Computed values

According to LAK + Boltzmann transport, fcc Cu(110) roughened by a half-monolayer strip of its own atoms between two straight steps (steps about 14.3 Å apart, 72 Å² surface cell) (remark: the same calculation in r2SCAN missed its lab check) has a 1 − p, with p the Fuchs specularity parameter (0 for specular reflection) of 0.231, a ⟨Δρ·d⟩ per surface, average over current directions, thick film of 3.04 μΩ cm nm, a thick-film resistivity increase times thickness per surface for current along [1-10], parallel to the steps of 0.83 μΩ cm nm and an excess resistivity–thickness product per surface in the thick-film limit, with current along [001] normal to the step edges of 5.25 μΩ cm nm. At the harmonic transition-state theory on rev-vdW-DF2 level, the surface reaction CNH(ads) → NH(ads) + C(ads) on carbon-covered Rh(111) (4.0 C atoms/nm²) (1.01 nm² cell) (remark: this method missed its lab check on clean surfaces' barriers; the barrier may be too high, as the path starts above the reactants' lowest state; the layer rearranges into a higher form than its reference, and a lower one may exist) shows a log₁₀ of the forward rate constant k_f (s⁻¹) at 200 °C of -8.4, a log₁₀ of the forward rate constant k_f (s⁻¹) at 300 °C of -4.9 and a log₁₀ of the forward rate constant k_f (s⁻¹) at 400 °C of -2.4. According to PBE0-D3(BJ)/SMD//B3LYP-D4, aqueous-phase Si–O bond scission in the SiO2 cluster model Si(OSiH3)(OH)2-OSiH3 by CH3COOH (3 further explicit waters, etchant at 1 mol/L, associative path) (remark: this method missed its lab check) has a Gibbs energy change ΔG for forming the prereaction complex from the separated reactants at 25 °C of 13.8 kJ mol⁻¹, a ΔG‡(TS1) vs. separated reactants (Si–O formation, 25 °C) of 72.7 kJ mol⁻¹, a free-energy difference at 25 °C (first intermediate, an adduct, minus separated reactants) of 69.0 kJ mol⁻¹, a relative Gibbs energy of the adduct INT2 (25 °C, separated reactants as zero) of 72.8 kJ mol⁻¹, a relative Gibbs energy of TS3 (Si-O scission, 25 °C, separated reactants = 0) of 81.5 kJ mol⁻¹ and a free energy of the product complex with respect to the isolated reactants at 25 °C of 46.5 kJ mol⁻¹. According to r²SCAN, a Zn atom (bonded to 5 O; 3.20 Å from the defect) at interstitial H (charge -1; as a hydroxyl; nearest metals In at 2.5 Å, In at 2.7 Å, Ga at 2.9 Å, In at 3.0 Å and Ga at 3.0 Å) in low-density amorphous InGaZnO4 (5.53 g/cm³) (remark: not checked against measurements; a learned potential made the glass; it may ionize in a larger cell; metals trap two of the electrons, and in HSE06 such forms are almost never as stable as charge +1; without the cell's charged background, about 0.2 eV higher per unit of positive charge; with the core hole its sign may differ) has an initial-state Zn 1s core-level binding energy shift relative to the Zn average in the defect-free film of -0.10 eV and an initial-state ΔBE(Zn 1s) vs. the same atom without the defect of 0.13 eV. According to HSE06, a fluorine dopant on an oxygen site (F(O)) in monoclinic hafnia (on the O site with 3 Hf neighbours at a mean 2.08 Å, net spin 1 μB at charge 0 and 0 μB at charge -1) has an acceptor level (-/0) above E_v of 5.66 eV and an acceptor level (-/0) below E_c of 0.06 eV. According to PBEsol ΔSCF on r2SCAN+rVV10 geometries, a Hf atom (bonded to 3 N and 5 C) of intact adsorbed HfCp(NMe2)3 on clean Ru(0001) surface (coverage 0.99 per nm²) (remark: not checked against measurements; less sure for a transition metal in a compound) has a core-level Hf 4f7/2 binding-energy shift (relative to Hf bonded to 3 N and 5 C in gaseous HfCp(NMe2)3, after adding the adsorbate-free surface's work function) of 0.60 eV. At the a collision-limit estimate on ωB97M-V//PBE0-D3(BJ) level, the gas-phase reaction IrF5 → IrF4 + F (remark: not checked against measurements) shows a log₁₀ of the upper-bound high-pressure-limit rate coefficient in s⁻¹ at 200 °C of -2.6, a log₁₀ of the upper-bound high-pressure-limit rate coefficient in s⁻¹ at 300 °C of 0.7 and a log₁₀ of the upper-bound high-pressure-limit rate coefficient in s⁻¹ at 400 °C of 3.0. According to HSE06 on r2SCAN geometries, an In atom (bonded to 5 O; 3.28 Å from the defect) at interstitial H (charge -1; as H on metal; nearest metals Zn at 1.7 Å, Ga at 1.7 Å, Zn at 2.9 Å, Zn at 3.0 Å and In at 3.3 Å) in a-InGaZnO (In:Ga:Zn = 1:1:2) (remark: such values missed their lab check, which had only other elements; a learned potential made the glass; usually not the lowest form at this charge; includes a lasting rearrangement of the glass) has a QCC C_Q for In-115 of -99 MHz. At the scalar-relativistic r2SCAN level, a free pair of neutral carbon and potassium atoms (lowest electronic state found, the interaction energy over the bare nuclei's repulsion) (remark: not checked against measurements) shows a φ(r = 0.1 Å) of 0.521, a φ(r = 0.125 Å) of 0.459, a φ(r = 0.15 Å) of 0.408, a φ(r = 0.2 Å) of 0.327, a φ(r = 0.25 Å) of 0.261 and a φ(r = 0.3 Å) of 0.209. According to ωB97M-V//ωB97X-D3(BJ), the gas-phase S-loss channel [OsS3]⁺ → [OsS2]⁺ + S (remark: not checked against measurements) has an energy change on dissociation at 0 K of 3.95 eV. At the r2SCAN with semicore states level, an O atom (bonded to 2 Ga and 1 Zn at 1.82 to 2.00 Å) in gallium zinc oxide (amorphous, 1 Ga per 1 Zn) (defect-free, quenched sample 2) (remark: such values missed their lab check; a learned potential made the glass) shows a ¹⁷O quadrupole coupling constant (C_Q) of 4.73 MHz. According to ωB97M-V//ωB97X-D3(BJ), the gas-phase dissociation BCl2(NHMe)⁺ → BCl(NHMe)⁺ + Cl (remark: not checked against measurements) has an energy change on dissociation at 0 K of 2.06 eV. According to PBEsol on r2SCAN geometries, the intrinsic stacking fault on the (111) plane of an fcc Au0.75Pd0.25 random solid solution (without segregation) (remark: the same calculation in r2SCAN missed its lab check) has a specific fault energy of 87.9 mJ/m². According to PBEsol on r2SCAN+rVV10 geometries, Y substituting for Hf at a (011)-oriented head-to-tail 90° domain wall in ferroelectric orthorhombic HfO2 (Pca21) (a twin that exchanges b and c, by the operation (a,c,b), charge -1, defect at (0.5, 0.5, 0) of the non-polar parent's cell, one defect per 74 Å² of wall, wall moving with oxygen staying in its cation tetrahedron) (remark: not checked against measurements) has an E_b of the pristine domain wall (same wall area) of 0.079 eV. At the HISS level, the gold interstitial (Au(i)) in quartz (silicon dioxide) (No. 154) (net spin 1 μB at charge 0 and 0 μB at charge -1, in a metastable form at charge 0) (remark: one charge is never the lowest (negative U); such values missed their lab check) shows a photoluminescence linewidth at 0 K for recombination of a conduction-band electron with the defect in charge state 0 of 0.58 eV and an emission FWHM at 0 K for hole capture in charge state -1 of 0.56 eV. According to PBE0-D3(BJ)//ωB97X-D3(BJ), the gas-phase dissociative electron attachment e⁻ + AlMe2(OiPr) → AlMe2⁻ + OiPr (remark: not checked against measurements) has a 0 K thermochemical threshold energy of 4.02 eV. At the r2SCAN+rVV10 level, the reaction Ge2H6(g) → Ge2H5* + H* (dissociative adsorption) at neighbouring atoms of two dimers in one row (bare Ge and bare Ge) on 2×1-reconstructed clean Si(001) (2.36 nm² cell) (remark: this method missed its lab check on barriers) shows an activation barrier from the adsorbed state of 0.30 eV, a transition state energy with respect to the isolated reactants of -0.36 eV and an activation energy of the reverse reaction of 1.50 eV. At the RPBE//rev-vdW-DF2 level, the decomposition of chemisorbed or physisorbed AlClF2 to surface-bound AlF2 and Cl on Al/Ir-terminated IrAl(110) (remark: an earlier saddle may be higher) shows an E_a from the adsorbed reactant of 0.56 eV and a transition-state energy referenced to the vapor-phase reactant of -0.92 eV. At the r2SCAN + harmonic transition-state theory level, near-interfacial V_O in model 2 of an amorphous SiO2/InGaZnO4 bilayer, both layers amorphous (6.6 Å into the amorphous InGaZnO4 from interface 1, total charge +2, reaction: H in the O vacancy + H on a nearby anion → the vacancy + H2) (remark: one path at one site in one model; the reactants have a lower arrangement; only H's modes are counted, with one too many at the saddle; no tunnelling; not checked against measurements) shows a forward-rate isotope ratio, H over D, at T = 125 °C of 1.6 and a forward-rate isotope ratio, H over D, at T = 400 °C of 1.1. According to B2GP-PLYP-D3(BJ)//ωB97X-D3(BJ), the gas-phase dissociative electron attachment e⁻ + tBuCHO → tBu + HCO⁻ (parent molecule: 2,2-dimethylpropanal) (remark: not checked against measurements) has a 0 K thermochemical threshold energy of 3.11 eV. According to ωB97M(2) with measured sublimation enthalpies and rev-vdW-DF2's formation energy of the solid, the reaction MoH2Cp2(g) + 2/3 Si3H8(g) → MoSi2(s) + CpH(g) + 5/2 C2H2(g) + 19/6 H2(g) (remark: the same calculation in ωB97M-V missed its lab check) has a change in enthalpy on reaction, ΔH, at 298 K of 2.93 eV. At the RPBE//rev-vdW-DF2 level, atomic I adsorbed on Si-terminated TaSi2(10-12) (remark: the same calculation in rev-vdW-DF2 missed its lab check on binding energies; the surface itself rearranges) shows an adsorption Gibbs free energy ΔG_ads(T, p) at T = 200 °C and p = 10 Pa, harmonic approximation of -1.01 eV, an adsorption Gibbs free energy ΔG_ads(T, p) at T = 300 °C and p = 10 Pa, harmonic approximation of -0.80 eV and an adsorption Gibbs free energy ΔG_ads(T, p) at T = 400 °C and p = 10 Pa, harmonic approximation of -0.59 eV. At the HSE06 on r2SCAN geometries level, an O atom (bonded to 1 Ga and 3 Zn; 3.26 Å from the defect) at interstitial H (charge +1; as a hydroxyl; nearest metals Zn at 2.3 Å, Zn at 2.4 Å, In at 2.7 Å, In at 2.8 Å and Ga at 2.9 Å) in amorphous In-Ga-Zn oxide (In:Ga:Zn = 4:2:3) (remark: such values missed their lab check; a learned potential made the glass; the structure isn't a minimum in HSE06; includes a lasting rearrangement of the glass) shows a ¹⁷O quadrupole coupling constant (C_Q) of 3.55 MHz. According to HSE06, a Ge vacancy near the interface of pseudomorphic Si0.5Ge0.5 on Si(001) (2.1 Å into the Si0.5Ge0.5 from interface 1, at a site bonded to 2 Ge + 2 Si) (remark: one site in one model; this method missed its lab check) has an effective electron correlation energy, U_eff, of the defect in charge state -1 of 0.15 eV. According to harmonic transition-state theory on r2SCAN+rVV10//rev-vdW-DF2, the reaction iPr-amd* → CH3CH(CH3)NC(CH3)NC(CH3)CH3* + H* on Ni-terminated δ-Ni2Si(100) (axes b < a < c) (iPr-amd: N,N'-diisopropylacetamidinate) (remark: the same calculation in rev-vdW-DF2 missed its lab check on barriers) has a log₁₀ of the forward rate constant k_f (s⁻¹) at 200 °C of 6.1, a log₁₀ of the forward rate constant k_f (s⁻¹) at 300 °C of 7.4, a log₁₀ of the forward rate constant k_f (s⁻¹) at 400 °C of 8.3 and a base-10 logarithm of the per-site reverse rate constant in s⁻¹ at 300 °C and unit coverages of 6.5. At the HSE06-D3(BJ)//r2SCAN+rVV10 level, the reaction O-H* + AlMe2(OiPr) → O-AlMe(OiPr)* + CH4 (AlMe2(OiPr) = isopropoxodimethylaluminium) at a full inhibitor layer of (dimethylamino)trimethylsilane (bound by SiMe3(NMe2) + H* → SiC3H9* + C2H7N; 2.7 per nm²), less one molecule per cell, on amorphous Al2O3 surface with an OH density of 7.2 nm⁻² (1.11 nm² cell) (remark: not checked against measurements; one patch of a glass that a learned potential made; the slab has a lower form) shows a TS energy relative to separated reactants of -1.65 eV, an E_a from the adsorbed state of 0.76 eV, an E_TS(inhibited) − E_TS(uninhibited), each at its best site of 0.23 eV, a ΔE, separated reactants → adsorbed products of -2.61 eV and a net reaction energy with reactants and products at infinite separation of -3.61 eV. According to PBEsol, the Σ5 (210)[001] symmetric tilt grain boundary in C11b WSi2 (remark: not checked against measurements) has a grain-boundary energy, γ_GB of 1.703 J/m^2. At the LAK on r2SCAN geometries level, an In atom (neighbours O at 2.05, 2.12, 2.15 and 2.24 Å; nearest metal Ga at 3.06 Å; 1.89 Å from the defect) with the most spin in its sphere at an O vacancy (charge +1; the missing O was bonded to 4 In; nearest metals In at 1.9 Å, In at 2.1 Å, In at 2.3 Å, In at 2.5 Å and Ga at 3.4 Å) in indium gallium oxide (amorphous, 2 In per 1 Ga) (remark: not checked against measurements; a learned potential made the glass; it may ionize in a larger cell; the isotropic part lacks core polarization; this form is never the stable one in HSE06) shows an a_iso(¹¹⁵In) of 1427 MHz, a smallest-magnitude principal value of the ¹¹⁵In hyperfine tensor of 1389 MHz, a ¹¹⁵In A-tensor principal value (middle by absolute value) of 1390 MHz and a ¹¹⁵In hyperfine interaction along the principal axis of strongest coupling of 1503 MHz. At the PBEsol level, the band of the O-H stretch of OH bonded to Si (2 modes per cell) at the reacting site before the step O-H* + Hf(NEtMe)4 → O-Hf(NEtMe)3* + HNEtMe on (OH + H)/Si(100)-(2×1) with one pair on every dimer and all pairs oriented alike along the row (1.2 nm² cell) (remark: not checked against measurements; rough, from few k-points) shows an in-plane infrared intensity I_x + I_y per cell of 140 km/mol. According to PBEsol ΔSCF on r2SCAN geometries, a Zr atom (bonded to 8 O at 2.09 to 2.67 Å; bonded to the added O; 3.7 Å into the amorphous ZrO2 from the electrode's outer plane) at interstitial O (1.9 Å into the amorphous ZrO2 from the electrode's outer plane) in a stack of metal-insulator-metal stack (amorphous ZrO2, TiN(001) electrodes, O excess of 5.2 atoms/nm²) (remark: atoms' shifts narrowly missed their lab check; one small model of the interface; includes a wider rearrangement of the stack; the shift's zero is unsure by a few tenths of an eV) has a Zr 3d XPS peak shift toward higher binding energy relative to the mean line of defect-free a-ZrO2 at 3–5.5 Å from the metal of 0.18 eV, a Zr 3d initial-state BE shift relative to the average for atoms between 3 and 5.5 Å from the metal in pristine amorphous ZrO2 of 0.31 eV and a final-state binding-energy shift ΔE_final of Zr 3d w.r.t. the site average in pristine a-ZrO2 at a distance of 3 to 5.5 Å from the metal of -0.13 eV. At the ωB97M-V/SMD//B3LYP-D4 with 12 explicit outer waters level, the aqueous acid–base equilibrium [Zr(C2H3O2)(OH)3(H2O)2] ⇌ H⁺ + [Zr(C2H3O2)(OH)4(H2O)]⁻ (ligand, in any protonation state: acetate) (remark: this method missed its lab check; the method's mean absolute error on like measurements is 1.6 log units) shows an acid dissociation exponent at 25 °C of 7.2 and a Δ_rG⦵(25 °C) of 41.2 kJ mol⁻¹. At the r²SCAN level, an O atom (bonded to 2 Ga and 1 Zn; 3.08 Å from the defect) at an O vacancy (charge +2; the missing O was bonded to 2 Ga and 2 Zn; nearest metals Ga at 2.2 Å, Ga at 2.4 Å, Zn at 2.5 Å, Zn at 2.7 Å and Ga at 3.0 Å) in gallium zinc oxide (amorphous, 5 Ga per 1 Zn) (remark: such values missed their lab check; a learned potential made the glass; includes a lasting rearrangement of the glass) shows a ¹⁷O quadrupole coupling constant (C_Q) of 5.52 MHz and an electric field gradient asymmetry parameter of 0.24.